Calculated properties

Si on La's site next to interstitial O in hexagonal La2O3 in P-3m1 (charge -1, on the O site with 4 La at 2.37 to 2.45 Å) was studied in DFT-r2SCAN (remark: such values missed their lab check, which had only other elements), where its initial-state La 3d binding-energy shift from the perfect crystal (one atom 4.9 Å from the defect's centre) equals -0.11 eV, its initial-state La 3d binding-energy shift from the perfect crystal (one atom 6.2 Å from the defect's centre, the lower in value of 2 sorts there) equals -0.55 eV, its initial-state La 3d binding-energy shift from the perfect crystal (mean over 2 atoms 6.2 Å from the defect's centre, the higher in value of 2 sorts there) equals -0.43 eV and its initial-state La 3d binding-energy shift from the perfect crystal (one atom 7.4 Å from the defect's centre) equals -0.34 eV.